DFT results

| Crystal | Case | Functional | Remark | Result |
|---|---|---|---|---|
| a-Ga2O3 | hydroxyl's H at an O vacancy holding two H (charge +2) | r²SCAN | such values missed their lab check, which had only other elements; a learned potential made the glass | magnitude of the ²H NQCC C_Q, 8-site average 0.205 MHz; unsigned quadrupolar coupling C_Q of the ²H nucleus, lowest value among 8 sites 0.127 MHz; largest ²H NMR quadrupolar coupling magnitude C_Q in a set of 8 sites 0.263 MHz; 1σ variation over 8 sites in the unsigned ²H NMR quadrupolar coupling C_Q 0.049 MHz |
| a-InGaZnO4 obtained at a quenching rate of 270 K ps⁻¹ | H on metal at an O vacancy holding one H (charge -1; with two electrons trapped on metals) | HSE06 on r²SCAN geometries | such values missed their lab check, which had only other elements; a learned potential made the glass; most sites may ionize in a larger cell; some sites aren't minima in HSE06; some sites include a lasting rearrangement of the glass; most sites are probably less stable than at charge +1 | ⟨abs(C_Q)⟩ of ²H over 3 sites bonded to 2 Zn 0.070 MHz |
| amorphous In-Ga oxide (In:Ga = 3:1) | hydroxyl's H at interstitial H (charge +1) | HSE06 on r²SCAN geometries | such values missed their lab check, which had only other elements; a learned potential made the glass; some sites aren't minima in HSE06; some sites include a lasting rearrangement of the glass | site-averaged ²H NMR quadrupolar coupling magnitude C_Q (3 sites whose oxygen is bonded to 1 indium and 1 gallium neighbours) 0.260 MHz |
| amorphous mixed oxide of indium, gallium and zinc in the atomic proportions 5:1:6 | hydroxyl's H at interstitial H (charge -1; with two electrons trapped on metals) | r²SCAN | such values missed their lab check, which had only other elements; a learned potential made the glass; most sites may ionize in a larger cell; some sites aren't minima in HSE06; most sites include a lasting rearrangement of the glass; most sites are probably less stable than at charge +1 | magnitude of the ²H NQCC C_Q, 31-site average 0.246 MHz; unsigned quadrupolar coupling C_Q of the ²H nucleus, lowest value among 31 sites 0.153 MHz; largest ²H NMR quadrupolar coupling magnitude C_Q in a set of 31 sites 0.296 MHz; 1σ variation over 31 sites in the unsigned ²H NMR quadrupolar coupling C_Q 0.041 MHz; site-averaged ²H NMR quadrupolar coupling magnitude C_Q (6 sites whose oxygen is bonded to 2 indium and 1 zinc neighbours) 0.236 MHz; size of the quadrupole coupling C_Q of ²H (mean over the 4 sites where its O is bonded to 1 In, 1 Ga and 1 Zn) 0.259 MHz |